Simulation summary

Task: estimate the r2SCAN result for Li15Sn4 in I-43d, no. 220.
Answer: modulus of rigidity 17 GPa and modulus of elasticity 42 GPa

Task: estimate the r2SCAN result for LaFe4Al8 in I4/mmm, no. 139.
Answer: modulus of rigidity 80 GPa and modulus of elasticity 192 GPa

Task: estimate the r2SCAN+rVV10 result for Si2BAs in R3m, no. 160.
Answer: modulus of rigidity 86 GPa and modulus of elasticity 204 GPa

Task: estimate the r2SCAN+rVV10 result for AgZn6InTe8 in P-42m, no. 111.
Answer: modulus of rigidity 21 GPa and modulus of elasticity 56 GPa

Q: What does r2SCAN+rVV10 give for NbAs in I41md?
A: The modulus of rigidity is 99 GPa and the modulus of elasticity is 250 GPa.

Task: estimate the r2SCAN result for LaRh2Zn4 in I4/mmm, no. 139.
Answer: modulus of rigidity 42 GPa and modulus of elasticity 113 GPa

Task: estimate the r2SCAN result for Ti4TaC4 in I4/m, no. 87.
Answer: modulus of rigidity 160 GPa and modulus of elasticity 389 GPa

Q: What does r2SCAN give for PrAg8Al4 in I4/mmm, no. 139?
A: The modulus of rigidity is 33 GPa and the modulus of elasticity is 88 GPa.